Simulation summary

Ag16Mg7CdO32 [I-4] / hybrid DFT (HSE06) / magnetic moment: 0.0 μB per atom
BiPt2Te3 [P-3m1, no. 164] / r2SCAN+rVV10 / magnetic moment: 0.0 μB per atom
Sr7MgSn8F48 [Fm-3m, no. 225] / r2SCAN0 / magnetic moment: 0.0 μB per atom
Ti3Cu4 [I4/mmm, no. 139] / DFT (r2SCAN) (remark: the magnetic order is undecided) / magnetic moment: 0.0 μB per atom